Simulation summary

| Crystal | Symmetry | Case | Method | Enthalpy of solution of Mg [eV] | Dissolution energy of magnesium at saturation [eV] | Volume change per Mg solute atom [Å³] |
|---|---|---|---|---|---|---|
| Co$_{10}$GeB$_3$ | Fm$\bar{3}$m | dilute Mg impurity | r2SCAN | 0.20 | 0.63 | 3.9 |
| Ga$_2$Zr$_6$C | P2$_1$/c | dilute Mg impurity | r2SCAN | 0.85 | 0.89 | -2.9 |